A neutral vacant Pt site (site 2 of 2) in Cu₃Pt₄ (R3) (in the copper-rich limit, using a cell of 28 atoms) was studied in PET-OMat-S (machine-learned potential), where its formation energy equals 1.04 eV.